Crystal & Case & Theory & Remark & Result \\
\hline
clean Si(111) (2×2) surface with adatoms and rest atoms & etch step SF6(g) → 2 F (each on 1 Si) + SF4 (near the surface, with no covalent bond to it), with the surface's Si-Si parted (SF6 breaking its S-F bond), surface area of 1.54 nm² per cell & r2SCAN+rVV10 & - & ZPE correction to the activation energy from the adsorbed state -0.12 eV; ZPE(TS) − ZPE(separated reactants) -0.11 eV; ZPE contribution to the adsorption energy of the unreacted adsorbed state 0 eV; change in zero-point energy from the separated reactants to the product -0.09 eV \\
In-Zn-O in the amorphous phase (In:Zn at. ratio 2:1) & In atom (bonded to 6 O at 2.07 to 2.37 Å), pristine, quenched model 6 & DFT-r2SCAN & such values missed their lab check, which had only other elements; a learned potential made the glass & nuclear quadrupole interaction constant C_Q(¹¹⁵In) -260 MHz; electric-field-gradient (EFG) asymmetry η 0.71 \\